First-principles data

compound, case, theory, remark, "kinetic energy left in the outward centre-of-mass motion of HfCl₄ once free of the surface, estimated for a recoil of 5.693 eV [eV]"
bare a-HfO₂ modified by 2:1 Cl-for-O replacement (7.5/nm²), "recoil ejection of HfCl4 from the surface, outward-normal kick to the whole HfCl₄ group incl. shared ligands, 2 Hf-Cl and 1 Cl-Hf bonds to the surface, Hf 1.39 Å below the highest atom, 1.19 nm² cell, 0 K", r2SCAN molecular dynamics, not checked against measurements; a learned potential made the glass, 0.73